DFT results

r2SCAN+rVV10 gives a neutral In atom on Si's site in adsorbate-free Ge-terminated Si(001) surface with 2×1 periodicity (cell cross-section 2.36 nm² parallel to the surface) (remark: this method missed its lab check; includes a rearrangement of the surface; may include the trapping of the dopant's carrier) a ΔE_seg (L9 → L4, sub-dimer-row site), <0 favourable of -0.45 eV. rev-vdW-DF2//r2SCAN+rVV10 gives a neutral In atom on Si's site in clean strained-Si (001) surface (2×1, −1.5% in-plane strain) (cell cross-section 2.29 nm² parallel to the surface) (remark: r2SCAN+rVV10 missed its lab check; includes a rearrangement of the surface; may include the trapping of the dopant's carrier) a ΔE_seg (L9 → L4, sub-dimer-row site), <0 favourable of -0.38 eV.